Calculated properties

Mg1 N1 Sc3 (P1), neutral point defect V_Sc (site 2 of 6), 30-site supercell | v2-sregTM | density of states N(E) averaged over approximately EF ± 0.4 eV: 0.983 states/eV per atom
Ca1 Ni1 Si3 (I4mm), neutral point defect V_Ni, 25-site supercell | MS-B86bl | density of states N(E) averaged over approximately EF ± 0.4 eV: 0.298 states/eV per atom
H1 Li1 Pd1 (P4/mmm), neutral point defect V_Li, 48-site supercell | DFT-HSE06 | density of states N(E) averaged over approximately EF ± 0.4 eV: 0.107 states/eV per atom
Si1 Ti3 (Cmcm) | DFT-r2SCAN (remark: doubtful: the cell's symmetry or starting geometry may have kept it from a lower structure) | density of states N(E) averaged over approximately EF ± 0.4 eV: 0.909 states/eV per atom
As2 Co1 La1 Ni1 (Cmme) | DFT (LDA) | density of states N(E) averaged over approximately EF ± 0.4 eV: 0.631 states/eV per atom
Nb3Te (Pm-3n), N substituting for Te, 1 in 8 | rev-vdW-DF2 | density of states N(E) averaged over approximately EF ± 0.4 eV: 0.574 states/eV per atom
Ga1 N1 Y3 (R-3m) | DFT-r2SCAN | density of states N(E) averaged over approximately EF ± 0.4 eV: 0.364 states/eV per atom
ordered Ta₀.₇₅Nb₀.₂₅Pt₂ (Immm) | r²SCAN+SOC | density of states N(E) averaged over approximately EF ± 0.4 eV: 0.391 states/eV per atom
Ca8 In2 Pt1 (P-1), point defect Sn_In, 1 out of 6 | r²SCAN+SOC | density of states N(E) averaged over approximately EF ± 0.4 eV: 0.626 states/eV per atom
L21 ZrCo₂Al, point defect Sc_Zr, 1 out of 8 | DFT-PBEsol | density of states N(E) averaged over approximately EF ± 0.4 eV: 0.598 states/eV per atom | spin polarization P close to the Fermi level: 31.03 % | total spin moment per cell: 6.691 Bohr magnetons | maximum atom-resolved spin moment: 0.495 Bohr magnetons
In1 La4 Rh1 (C2/c) | r²SCAN+SOC | density of states N(E) averaged over approximately EF ± 0.4 eV: 0.946 states/eV per atom
Au1 In2 (Fm-3m) | r²SCAN+D3(BJ) (remark: doubtful) | density of states N(E) averaged over approximately EF ± 0.4 eV: 0.294 states/eV per atom
Ca2 Ga3 Hf1 Pt4 (P-4m2), neutral point defect Hf_Pt (site 2 of 3), 30-site supercell | DFT-HSE06 | density of states N(E) averaged over approximately EF ± 0.4 eV: 0.462 states/eV per atom
Fe2 Ge2 Th1 (I4/mmm), point defect Si_Ge, 1 out of 10 | DFT-HSE06 | density of states N(E) averaged over approximately EF ± 0.4 eV: 0.390 states/eV per atom
Ge1 Pd1 Pt1 (P31m), point defect Ga_Ge (next to 6 Pd and 3 Pt), 1 out of 9 | rMS-RPBEl | density of states N(E) averaged over approximately EF ± 0.4 eV: 0.271 states/eV per atom
C1 Ti1 Zr2 (P-6m2), point defect B_C, 1 out of 8 | DFT-PBEsol (remark: doubtful: the average over energy may be far from the value at the Fermi level itself, and can even change the other way) | density of states N(E) averaged over approximately EF ± 0.4 eV: 0.845 states/eV per atom